compound, space group, case, method, remark, ΔEf [eV]
HfZr3Sn2N2, "P3m1, no. 156", "neutral nitrogen monovacancy (V(N)) (next to 3 Hf and 3 Zr), 32-atom supercell, referenced to the pure elements", DFT (PBEsol), doubtful, 3.85
ZrTi3C2S2, "P3m1, no. 156", "neutral carbon monovacancy (V(C)) (next to 6 Ti), 32-atom supercell, referenced to the pure elements", HSE06 hybrid DFT, doubtful: it includes the strain energy of another functional's geometry, 3.16
Zr4Ni7Ge6, "Im-3m, no. 229", "neutral zirconium monovacancy (V(Zr)), 34-atom supercell, referenced to the pure elements", r2SCAN meta-GGA, -, 2.90
CoBiAsO5, "P-1, no. 2", "neutral oxygen monovacancy (V(O)) (site 1 of 5), 32-atom supercell, referenced to the pure elements", mBEEF, doubtful: it includes the strain energy of another functional's geometry, 2.63